First-principles data

## amorphous SiO2 with 4.1 OH per nm², band of the antisymmetric deformation of CH3 bonded to Si (4 modes per cell) at the reacting site after the step O-H* + SiMe3(NEt2) → O-SiMe2(NEt2)* + CH4, 1.5 nm² cell
rev-vdW-DF2 results
remark: such values missed their lab check in r2SCAN+rVV10; one small patch, and a learned potential made the glass; the product may have lower forms
harmonic wavenumber (intensity-weighted mean): 1401 cm-1